{"compound": "Cl-loss channel forming Sn(NH2)2⁻ in DEA to gaseous SnCl(NH2)2", "method": "r2SCAN-D4//ωB97X-D3(BJ)", "remark": "not checked against measurements", "Eth (thermochemical, 0 K) [eV]": 2.10}
{"compound": "the gas-phase ion-pair formation e⁻ + Zr(NMe2)(OH) → Zr(OH)⁺ + NMe2⁻ + e⁻", "method": "ωB97M-V//ωB97X-D3(BJ)", "remark": "not checked against measurements; a ground state's spin is unsure; spin-contaminated", "Eth (thermochemical, 0 K) [eV]": 9.42}
{"compound": "fluorinated (-111)-oriented slab of monoclinic HfO2 with 18.3 × 10¹⁴ fluorine atoms per cm²", "system": "reaction Hf(PMe3)2* + 4 F* → Hf vacancy + HfF4(PMe3)2(g) at a top Hf atom (originally bonded to already come out onto the surface, 6.3 Å from its site, and has 6 F), rebuilt surface geometry, in-plane cell area 1.31 nm²", "method": "r2SCAN+rVV10", "remark": "not checked against measurements; a state may be metastable; the surface has many rebuilt forms, and lower ones may exist; the surface is metastable, as it has a lower form", "energy cost of releasing the etch product from the surface into the gas phase [eV]": 4.31}
{"compound": "gaseous LaCl2(OMe)", "method": "PBE0-D3(BJ)", "magnitude of the dipole moment [D]": 4.60, "ε_HOMO [eV]": -8.16, "theoretical frontier orbital energy gap [eV]": 6.14, "ZPE [kJ/mol]": 111.5, "standard molar entropy at 298 K [J/(mol K)]": 408, "harmonic wavenumber of the most intense infrared absorption [cm⁻¹]": 1157}
{"compound": "an isolated pair of neutral Sr and Te atoms", "system": "lowest electronic state found, spin-unrestricted", "method": "scalar-relativistic r2SCAN", "number of spin-up minus spin-down electrons with the atoms 2.4 Å apart": 0.00, "number of spin-up minus spin-down electrons with the atoms 2.6 Å apart": 0.00}
{"compound": "tetragonal ZrO2 (P42/nmc)", "system": "εxx = εyy = -2% referred to the polar phase's (101) plane, this phase's own lowest-energy orientation", "method": "DFT (LDA)", "remark": "not checked against measurements", "shortest cell edge in the pseudocubic setting [Å]": 4.916, "intermediate pseudocubic lattice parameter [Å]": 5.052, "longest pseudocubic axis [Å]": 5.121}
{"compound": "excess Mo atom in non-crystalline Al2O3", "system": "q = +3, cell-to-cell mean", "method": "DD-PBE0 on r2SCAN geometries", "remark": "not checked against measurements; a learned potential made the glass; a lower path may be missing", "diffusion barrier for 10 Å of travel starting at the global-minimum site [eV]": 4.94}
{"compound": "methyl-functionalized amorphous SiO2 (model of SiOCH) with 2.8 Si-CH3/nm² and 1.4 OH/nm²", "system": "reaction [C5H8O2]H* + RuO4 → [C5H8O2]ORuO2(OH)* at a full inhibitor layer of pivalic acid (bound by tBuCOOH + OH* → C5H9O2* + H2O; 0.7 per nm²), supercell area of 1.45 nm²", "method": "ωB97M-V//r2SCAN+rVV10", "remark": "not checked against measurements; its electronic state is in doubt; one patch of a glass that a learned potential made; the slab may have a lower form", "TS energy relative to separated reactants [eV]": 0.59, "activation barrier from the adsorbed state [eV]": 1.19}
{"compound": "AlN(10-10), with one NH2 on each top Al and one H on each top N", "system": "C atom (in C9H24HfN3; bonded to 3 H and C; one of 3 alike) of the adsorbed product of the step N-H* + Hf(NEtMe)4 → N-Hf(NEtMe)3* + HNEtMe, coverage 1.08 per nm²", "method": "r2SCAN on r2SCAN+rVV10 geometries", "remark": "the product may have lower forms", "initial-state Bader charge of C (no core hole) [e]": 0.00, "final-state partial charge on C from Bader analysis, including the charge of the core hole [e]": -1.12, "change in adsorbate Bader electron population from the ground state to the core-hole state (overestimates electron transfer)": 0.11, "full span of initial-state C 1s XPS shifts within the set of like atoms (highest − lowest) [eV]": 0.14}
{"compound": "V_O near the a-Al2O3/a-InGaZn4O7 interface", "system": "0.2 Å from interface 1 in a-Al2O3, coordinated by 1 Al, 1 Ga and 2 Zn", "method": "TASK", "remark": "one site in one model; a nearby site is lower; a lower state of another sort isn't counted; not converged with the cell's size; a lower structure may be missing; the same calculation in HSE06 missed its lab check", "effective Hubbard correlation energy U of the defect at charge +1 [eV]": -1.10}
{"compound": "SiClI on the Si-terminated IrSi(011) surface (axes b < a < c)", "method": "rev-vdW-DF2", "net atoms-in-molecules (AIM) charge of the adsorbate [e]": 0.55, "adsorbate-induced work function change, one adsorbate per 1.57 nm² [eV]": -0.08, "ω_max of the adsorbate (harmonic) [cm⁻¹]": 534}
{"compound": "the gas-phase dissociative electron attachment e⁻ + TaMe5 → TaMe4 + CH3⁻", "method": "PBE0-D3(BJ)//ωB97X-D3(BJ)", "remark": "not checked against measurements; a structure keeps a stray imaginary mode", "Eth (thermochemical, 0 K) [eV]": 2.39}
{"compound": "isolated neutral V–In atom pair", "system": "spin treatment: unrestricted, state: lowest found", "method": "scalar-relativistic r2SCAN", "number of spin-up minus spin-down electrons with the atoms 1.2 Å apart": 6, "number of spin-up minus spin-down electrons with the atoms 1.8 Å apart": 6, "number of spin-up minus spin-down electrons with the atoms 2 Å apart": 6, "number of spin-up minus spin-down electrons with the atoms 2.2 Å apart": 6, "number of spin-up minus spin-down electrons with the atoms 2.4 Å apart": 6}
{"compound": "amorphous HfO2 with 6.7×10¹⁴ OH/cm²", "system": "reaction O-H* + MoCl5 → O-MoCl4* + HCl at a full inhibitor layer of (dimethylamino)trimethylsilane (bound by SiMe3(NMe2) + H* → SiC3H9* + C2H7N; 2.5 per nm²), supercell area of 1.19 nm²", "method": "optB88-vdW//r2SCAN+rVV10", "remark": "not checked against measurements; from a constrained structure, not a true saddle; one patch of a glass that a learned potential made", "TS energy relative to separated reactants [eV]": -0.20, "activation barrier from the adsorbed state [eV]": 0.72, "change in transition-state energy on inhibition, inhibited minus uninhibited, most favourable site on each surface [eV]": 1.68}
{"compound": "β-Si3N4(0001) surface terminated with 6.0 F and 6.0 NH per nm²", "system": "reaction Si* + F* + HCl(g) → SiCl* + HF(g) at a top Si atom (originally bonded to 3 N and 1 F), cell area 1.50 nm²", "method": "rev-vdW-DF2//r2SCAN+rVV10", "remark": "not checked against measurements", "energy of reaction for ligand uptake [eV]": 0.59}
{"compound": "breaking of the Si-N bond by F⁻(aq) in silicon nitride modeled as the cluster Si(NH2)2F-NH2", "system": "with 3 extra explicit water molecules and 1 M etchant, via an associative route other than the lowest route identified", "method": "LC-ωPBE-D3(BJ)/SMD//B3LYP-D4", "remark": "this method missed its lab check; ωB97M-V's Si-N barriers are far below those from measured etch rates", "Gibbs free energy barrier at 25 °C (largest rise from the reactants or any preceding minimum) [kJ/mol]": 87.3}